First-principles data

r2SCAN+rVV10 run on amorphous Hf55Ti30Y15 oxide (remark: a learned potential made the glass) finished: mass density ρ_m = 7.279 g cm⁻³, Young modulus = 125 GPa, mean cation coordination number = 6.32, mean bond length = 2.103 Å, formation energy = -3.63 eV per atom
r2SCAN+rVV10 run on glassy La2O3-HfO2-Al2O3 (37.4 mol% HfO2 and 4.9 mol% Al2O3, balance La2O3) (remark: a learned potential made the glass) finished: mass density ρ_m = 6.745 g cm⁻³, Young modulus = 89.9 GPa, mean cation coordination number = 6.34, mean bond length = 2.362 Å, formation energy = -3.69 eV per atom
r2SCAN+rVV10 run on amorphous Sb45Ge19S36 (remark: a learned potential made the glass) finished: mass density ρ_m = 4.699 g cm⁻³, Young modulus = 27.0 GPa, ⟨CN⟩ = 2.86, mean bond length = 2.580 Å, formation energy = -0.0640 eV per atom
r2SCAN+rVV10 run on glassy Ta2O5-MgO (40 mol% MgO, balance Ta2O5) (remark: a learned potential made the glass) finished: mass density ρ_m = 7.223 g cm⁻³, Young modulus = 111 GPa, mean cation coordination number = 5.66, mean bond length = 1.994 Å, formation energy = -3.04 eV per atom